DFT results

compound & symmetry & method & bulk over shear modulus & longitudinal sound speed [km/s] & transverse sound speed [km/s] & mean sound speed [km/s] & Debye temperature [K] & minimum lattice thermal conductivity [W/(m K)] \\
\hline
ordered Ag$_2$Te$_{0.75}$Se$_{0.25}$ & P1 & DFT (r2SCAN) & 3.62 & 2.65 & 1.19 & 1.34 & 140 & 0.34 \\